Simulation summary

| Compound | Case | Functional | Remark | net Bader charge on the Al atom [e] | Total Bader charge of the ligands [e] | Al atom outward displacement [Å] | Length of the shortest bond between Al and a surface atom [Å] | Remaining back-bond count of the Al atom to the surface |
|---|---|---|---|---|---|---|---|---|
| α-AlF3(01-12) with one extra AlF3 formula unit | added Al atom (originally bonded to 5 F) carrying 1 tfac (the surface has 1 F fewer; tfac = trifluoroacetylacetonate), surface area of 1.92 nm² per cell | r2SCAN+rVV10 | a state may be metastable | 2.63 | -0.84 | 0.74 | 1.78 | 2 |